Task: estimate the RPBE result for a sheet of CrTaS4 (remark: not the ground state).
Answer: E_vac − EF 5.5 eV

Task: estimate the r²SCAN result for a sheet of TaSn3Se8 (+2% biaxial strain in its plane).
Answer: E_vac − EF 5.8 eV

Q: What does GGA-PBEsol give for a two-dimensional crystal of ZrMoS4?
A: The E_vac − EF is 6.2 eV.

Task: estimate the GGA-PBE result for a sheet of Pt3Se4Te2 (+2% biaxial strain in its plane).
Answer: E_vac − EF 4.8 eV

Q: What does PBE+SOC give for a two-dimensional crystal of GeSSe?
A: The E_vac − EF is 5.6 eV.

Q: What does rVV10 give for a two-dimensional crystal of tantalum(IV) selenide (TaSe2) (remark: doubtful)?
A: The E_vac − EF is 4.7 eV.

Q: What does MS2 give for a two-dimensional crystal of BiTaSe4 (-1% uniaxial strain in its plane, at right angles to a shortest lattice vector)?
A: The E_vac − EF is 5.6 eV.

Q: What does GGA-PBE give for a sheet of TiReS4 (+0.75% biaxial strain in its plane)?
A: The E_vac − EF is 5.8 eV.

Task: estimate the GGA-PBE result for a two-dimensional crystal of TaTiS4.
Answer: E_vac − EF 6.0 eV

Task: estimate the r2SCAN+rVV10 result for a sheet of RuO2.
Answer: E_vac − EF 6.6 eV

Q: What does GGA-PBEsol give for a two-dimensional crystal of NbMoS4 (+1.5% uniaxial strain in its plane, at right angles to a shortest lattice vector, other dimensions held)?
A: The E_vac − EF is 6.0 eV.

Q: What does PW91 give for a two-dimensional crystal of TaWSe4 (+2% uniaxial strain in its plane, at right angles to a shortest lattice vector, other dimensions held)?
A: The E_vac − EF is 5.3 eV.

Task: estimate the LDA result for a two-dimensional crystal of tantalum disulphide (TaS2) (+3.2% biaxial strain in its plane).
Answer: E_vac − EF 5.3 eV

Task: estimate the r²SCAN result for a two-dimensional crystal of Ta2Nb2SSe7 (remark: doubtful).
Answer: E_vac − EF 4.9 eV

Q: What does GGA-PBE give for a two-dimensional crystal of zinc thioindate (ZnIn2S4) (+1.5% uniaxial strain along a shortest lattice vector) (remark: doubtful)?
A: The E_vac − EF is 6.8 eV.

Task: estimate the AM05 result for a two-dimensional crystal of vanadium oxymonochloride (VOCl).
Answer: E_vac − EF 5.0 eV